Formula & Symmetry & Case & Theory & Remark & Result \\
\hline
NZP-type cesium zirconium phosphate & - & - & r2SCAN & - & 1D u$_{rms}$(Cs) at 0 K 0.049 Å; 1D u$_{rms}$(Zr) at 0 K 0.033 Å; 1D u$_{rms}$(P) at 0 K 0.039 Å; 1D u$_{rms}$(O) at 0 K 0.062 Å \\
hexagonal sodium bismuthide & No. 194 & positive charge carriers (holes) & HSE06 with spin–orbit coupling & - & maximum power factor divided by relaxation time at 300 K 5.5 ×10¹⁰ W/(m K² s); maximum power factor divided by relaxation time at 600 K 16 ×10¹⁰ W/(m K² s); maximum power factor divided by relaxation time at 900 K 29 ×10¹⁰ W/(m K² s) \\
ordered Sr$_{0.5}$Ca$_{0.5}$CrO$_4$ & No. 119 & - & r2SCAN & without LO-TO splitting & highest phonon wavenumber at q = 0 (without LO–TO splitting) 943 cm⁻¹ \\
YNiAl2 & Cmcm & - & r2SCAN & - & percentage change in lattice constant a for a volume change of 1% 0.23; percent change in lattice parameter b per 1% change in volume 0.46; percent change in lattice parameter c per 1% change in volume 0.31 \\
Mg6CdZnO8 & P4/mmm & - & r2SCAN & - & phonon cut-off frequency ν$_{max}$ 691 cm⁻¹; highest zone-center longitudinal optical phonon frequency 686 cm⁻¹; average phonon frequency 343 cm⁻¹; Debye temperature Θ$_D$ based on the mean phonon frequency ⟨ω⟩ 659 K; maximum phonon gap 23 cm⁻¹; zero-point energy 63.9 meV/atom \\
BiLaSrBaO$_6$ & No. 7 & - & r2SCAN & - & Ba-projected mean phonon frequency 100 cm⁻¹; Sr-projected mean phonon frequency 158 cm⁻¹; La-projected mean phonon frequency 122 cm⁻¹; Bi-projected mean phonon frequency 159 cm⁻¹; O-projected mean phonon frequency 348 cm⁻¹ \\
Ca$_2$Ga$_2$SiO$_8$H$_2$ & No. 121 & - & r2SCAN & - & ΔH$_f$ -2.48 eV/atom \\
double perovskite barium indium tantalate & - & - & r2SCAN & - & 1D u$_{rms}$(Ba) at 298 K 0.080 Å; 1D u$_{rms}$(In) at 298 K 0.055 Å; 1D u$_{rms}$(Ta) at 298 K 0.053 Å; 1D u$_{rms}$(O) at 298 K 0.093 Å \\
BaY₂MnS₅ & I4/mcm & at a temperature of 300 K & r2SCAN & - & a-axis phonon thermal conductivity κ$_{ph}$ 1.2 W/(m·K); phonon thermal conductivity along b 1.2 W/(m·K); c-axis phonon thermal conductivity k$_{ph}$ 1.1 W/(m·K) \\
PdMnGe & No. 189 & - & r2SCAN & - & phonon cut-off frequency ν$_{max}$ 269 cm⁻¹; average phonon frequency 146 cm⁻¹; Debye temperature Θ$_D$ based on the mean phonon frequency ⟨ω⟩ 280 K; maximum phonon gap 12 cm⁻¹; zero-point energy 27.1 meV/atom; constant-volume specific heat capacity at 298 K 0.305 J g⁻¹ K⁻¹ \\
RbPSe$_2$S & No. 71 & T = 300 K & r²SCAN+rVV10 & - & frequency at 50% cumulative lattice thermal conductivity 30 cm⁻¹; frequency at 90% cumulative lattice thermal conductivity 207 cm⁻¹ \\
ordered ZnTe$_{0.5}$Se$_{0.5}$ & No. 115 & CB electrons & r²SCAN with spin–orbit coupling & - & maximum power factor divided by relaxation time at 600 K with a Seebeck coefficient magnitude of at least 100 μV/K 3.8 ×10¹⁰ W/(m K² s); maximum power factor divided by relaxation time at 900 K with a Seebeck coefficient magnitude of at least 100 μV/K 8.7 ×10¹⁰ W/(m K² s) \\
Nb4GaC3 & P63/mmc & - & r2SCAN & - & √⟨u_c²⟩ of Nb at 298 K 0.051 Å; u$_{rms}$,⊥c(Nb, 298 K) 0.050 Å; √⟨u_c²⟩ of Ga at 298 K 0.057 Å; u$_{rms}$,⊥c(Ga, 298 K) 0.099 Å; √⟨u_c²⟩ of C at 298 K 0.061 Å; u$_{rms}$,⊥c(C, 298 K) 0.058 Å \\
SrCs$_2$P$_2$O$_7$ & No. 15 & - & r2SCAN & has imaginary modes & softest phonon mode frequency (negative if unstable) -21 cm⁻¹; phonon cut-off frequency ν$_{max}$ 1185 cm⁻¹; highest zone-center longitudinal optical phonon frequency 1185 cm⁻¹ \\
AlPtTm & No. 62 & - & r2SCAN & - & electron-phonon resistivity at 300 K 27.0 uOhm cm \\
TmBi2O4I & P4/mmm & - & r2SCAN & - & √⟨u_c²⟩ of Tm at 298 K 0.088 Å; u$_{rms}$,⊥c(Tm, 298 K) 0.071 Å; √⟨u_c²⟩ of Bi at 298 K 0.077 Å; u$_{rms}$,⊥c(Bi, 298 K) 0.073 Å; √⟨u_c²⟩ of O at 298 K 0.095 Å; u$_{rms}$,⊥c(O, 298 K) 0.080 Å \\
CrCeS$_3$ & No. 62 & - & r2SCAN & - & net spin moment 0.10 μB/atom \\
Nb$_3$TeI$_7$ & No. 156 & - & HSE06 with spin–orbit coupling & - & intrinsic electrical conductivity in the a direction divided by the relaxation time at 600 K 9.6e-05 ×10¹⁸ per Ω m s; intrinsic electrical conductivity in the a direction divided by the relaxation time at 900 K 0.0050 ×10¹⁸ per Ω m s; σ$_c$/τ (undoped, 600 K) 0.00021 ×10¹⁸ per Ω m s; σ$_c$/τ (undoped, 900 K) 0.013 ×10¹⁸ per Ω m s \\
VZnAsO$_6$ & No. 163 & positive charge carriers (holes) & HSE06 with spin–orbit coupling & - & Seebeck coefficient (1e+18 cm⁻³ doping, 300 K) 730 uV/K; Seebeck coefficient (1e+19 cm⁻³ doping, 300 K) 532 uV/K; Seebeck coefficient (1e+20 cm⁻³ doping, 300 K) 333 uV/K; Seebeck coefficient (1e+21 cm⁻³ doping, 300 K) 138 uV/K \\
ordered CuGeAs$_{0.5}$P$_{1.5}$ & No. 5 & - & r2SCAN & - & phonon free energy F$_{ph}$(50 K) 40 meV/atom; phonon free energy F$_{ph}$(100 K) 36 meV/atom; phonon free energy F$_{ph}$(200 K) 21 meV/atom; phonon free energy F$_{ph}$(298 K) -5 meV/atom; phonon free energy F$_{ph}$(600 K) -125 meV/atom; phonon free energy F$_{ph}$(1000 K) -342 meV/atom \\
Ba3Bi2O6 & I4/mmm & - & r2SCAN & - & pressure shift rate of the highest-frequency vibrational mode 4.3 cm-1/GPa; mode gamma of the highest-energy phonon 0.58; minimum mode Grüneisen parameter γ$_{min}$ (ω ≥ 50 cm-1) 0.54; volumetric elastic modulus 78 GPa \\
zinc borate phosphate (Zn$_3$(BO$_3$)(PO$_4$)) & No. 8 & - & r2SCAN & - & rms displacement u$_{rms}$ of Zn along [100] at T = 298 K 0.089 Å; u$_{rms}$(Zn) along b at 298 K 0.095 Å; √⟨u_c²⟩ of Zn at 298 K 0.092 Å; rms displacement u$_{rms}$ of B along [100] at T = 298 K 0.074 Å; u$_{rms}$(B) along b at 298 K 0.093 Å; √⟨u_c²⟩ of B at 298 K 0.075 Å \\
Al$_2$GeTe & No. 122 & - & r²SCAN and r²SCAN+rVV10 & - & low-frequency dielectric constant 12.3 \\
TbRbSe$_2$ & No. 166 & T = 300 K & r²SCAN+rVV10 & - & a-axis phonon thermal conductivity κ$_{ph}$ 3.9 W/(m·K); phonon thermal conductivity along b 3.9 W/(m·K); c-axis phonon thermal conductivity k$_{ph}$ 2.3 W/(m·K) \\